Calculations on tetragonal BiGa₂Se₄ (P4/nnc) with HSE06 yield a computed lowest direct bandgap of 2.86 eV.